formula & system & method & remark & binding energy E$_b$ of the molybdenum 3d5/2 level with respect to the Fermi energy after calibration to one experimental line [eV] & Mo 3d5/2 relative binding energy (substrate line set to zero) [eV] \\
\hline
Mo(110), with half a layer of O in threefold hollows (2×1) & surface Mo atom (bonded to O and 10 Mo, and to O and C of the adsorbate; 1.2 Å below the adsorbate-free surface's top heavy atom; one of 2 alike) beside intact adsorbed RuCpEt(CO)2, coverage 0.89 per nm² & PBEsol ΔSCF on r²SCAN+rVV10 geometries & its lab check passed, but had no case like this & 228.14 & 0.24 \\